{"formula": "calcium magnesium silicide", "sg": "F-43m", "xc": "PBE0", "remark": "doubtful: it includes the strain energy of another functional's geometry", "Mg2Si–Ca2Si mixing energy (Fm-3m endmembers as reference) [meV per atom]": -49.95}